DFT results

- Zr8Ga4BC3 (R-3m): PET-OMAD-S (machine-learned potential) second-order elastic constant C44 80.69 GPa, maximum phonon frequency at Γ (simulation cell) 629.5 cm-1, energy relative to the composition-weighted average of Zr2GaC and Zr2GaB in their R-3m forms 0.694 meV/atom, Hill-averaged Poisson ratio 0.247, isotropic aggregate VP 5.721 km s⁻¹, S-wave velocity of the polycrystalline material 3.315 km s⁻¹
- TiV3C2P2 (P3m1): PET-MAD-S 1.6 (machine-learned potential) second-order elastic constant C44 201.1 GPa, Hill-averaged Poisson ratio 0.218, isotropic aggregate VP 8.821 km s⁻¹, S-wave velocity of the polycrystalline material 5.298 km s⁻¹, Debye temperature from elastic wave velocities 775.0 K
- Rb2PdH2 (I4/mmm): r2SCAN meta-GGA second-order elastic constant C44 4.63 GPa, Hill-averaged Poisson ratio 0.287, isotropic aggregate VP 2.664 km s⁻¹, S-wave velocity of the polycrystalline material 1.457 km s⁻¹, Debye temperature from elastic wave velocities 168.4 K
- Ru7CuAl6 (P4/mmm): PET-OMat-S (machine-learned potential) second-order elastic constant C44 127.0 GPa, Hill-averaged Poisson ratio 0.299
- SrLa2ZrO6 (R3): SevenNet-l3i5 (machine-learned potential) second-order elastic constant C44 41.92 GPa, maximum phonon frequency at Γ (simulation cell) 585.4 cm-1, Hill-averaged Poisson ratio 0.312, isotropic aggregate VP 5.351 km s⁻¹, S-wave velocity of the polycrystalline material 2.798 km s⁻¹, Debye temperature from elastic wave velocities 366.4 K
- Cs2ZnSnTe4 (I-42m): PET-OMat-S (machine-learned potential) second-order elastic constant C44 5.08 GPa, Hill-averaged Poisson ratio 0.262, isotropic aggregate VP 2.199 km s⁻¹, S-wave velocity of the polycrystalline material 1.248 km s⁻¹, Debye temperature from elastic wave velocities 120.3 K
- Y2HfGa2 (P4/mbm): DFT (PBEsol) second-order elastic constant C44 66.94 GPa, Hill-averaged Poisson ratio 0.235, isotropic aggregate VP 4.609 km s⁻¹, S-wave velocity of the polycrystalline material 2.714 km s⁻¹, Debye temperature from elastic wave velocities 317.2 K
- Ir3Co2 (R-3m): PET-OMat-S (machine-learned potential) second-order elastic constant C44 136.2 GPa, Hill-averaged Poisson ratio 0.233, isotropic aggregate VP 5.121 km s⁻¹, S-wave velocity of the polycrystalline material 3.023 km s⁻¹, Debye temperature from elastic wave velocities 421.4 K
- Zr2TiAl3 (P63/mmc): PET-MAD-S 1.6 (machine-learned potential) second-order elastic constant C44 73.37 GPa, Hill-averaged Poisson ratio 0.225, isotropic aggregate VP 6.428 km s⁻¹, S-wave velocity of the polycrystalline material 3.830 km s⁻¹, Debye temperature from elastic wave velocities 478.5 K
- CaY2Ag6 (P6/mmm): PET-OMat-S (machine-learned potential) second-order elastic constant C44 15.73 GPa, Hill-averaged Poisson ratio 0.363, isotropic aggregate VP 3.354 km s⁻¹, S-wave velocity of the polycrystalline material 1.555 km s⁻¹, Debye temperature from elastic wave velocities 183.9 K
- CaAuAs (P63mc): r2SCAN meta-GGA (remark: doubtful) second-order elastic constant C44 23.81 GPa, Hill-averaged Poisson ratio 0.290, isotropic aggregate VP 3.843 km s⁻¹, S-wave velocity of the polycrystalline material 2.090 km s⁻¹, Debye temperature from elastic wave velocities 246.3 K
- Sc3CoAl3Sn2 (P-62m): MACE-MPA-0 (machine-learned potential) second-order elastic constant C44 66.36 GPa, Hill-averaged Poisson ratio 0.253, isotropic aggregate VP 5.401 km s⁻¹, S-wave velocity of the polycrystalline material 3.104 km s⁻¹, Debye temperature from elastic wave velocities 383.8 K